Calculated properties

We ran DFT-LDA on 2D TiOF2 (monolayer, NbOI2 prototype) (antipolar, alternating rows of cells oppositely polarized, at the polar structure's cell) (remark: not checked against measurements; the polar form is unstable) and found that its energy relative to the polar form is -15.20 meV per 8-atom cell.